## monoclinic Cu3(SeO3)2F2 in C2/m
r²SCAN+U+rVV10 results
bipolar energy splitting: 0.00 eV